CdNa2O4Pb [P2/m], neutral Na monovacancy (VNa) (site 1 of 2), supercell of 32 atoms / LC-ωPBE / theoretical HOMO-LUMO gap 4.222 eV / net spin magnetisation per cell 1 μB / max. atomic spin moment ms 0.229 μB
Ti2Ni-type Hf2Rh, substitutional Ta on the Hf site (TaHf) (6-fold site), 1 out of 16 / r2SCAN+SOC / density of states N(E) averaged over approximately EF ± 0.4 eV 0.829 states/eV per atom
MnNi3Rh3Ta [Amm2] / r2SCAN / density of states N(E) averaged over approximately EF ± 0.4 eV 0.713 states/eV per atom / DOS spin polarization near EF -6.39 % / max. atomic spin moment ms 3.755 μB / excess enthalpy over a mechanical mixture of P4/mmm TaMnRh6 and P4/mmm TaMnNi6 -12.02 meV atom⁻¹
AlNi2V [P4/mmm] / mTASK / density of states N(E) averaged over approximately EF ± 0.4 eV 0.806 states/eV per atom
As6GaIn6Sb [Cm], substitutional Te on the As site (TeAs) (site 2 of 6), 1 out of 18 / r2SCAN (remark: doubtful) / energy of substitution 0.22 eV
Ga4PdPtSc2 (010) [Amm2], 10.6-Å-thick slab / r2SCAN / surface energy γ 1.59 J m-2
Ag2GeSe4Zn [I-4], substitutional Cl on the Se site (ClSe), 1 out of 16 / PBEsol / energy of substitution 0.08 eV
cotunnite hafnium dioxide [Pnma], substitutional Si on the Hf site (SiHf), 1 out of 16 / AM05 / theoretical largest energy gap near the Fermi level 3.274 eV / theoretical HOMO-LUMO gap 3.274 eV; vs experiment: undoped HfO2 (amorphous): band gap = 5.7 eV (electron energy loss spectroscopy)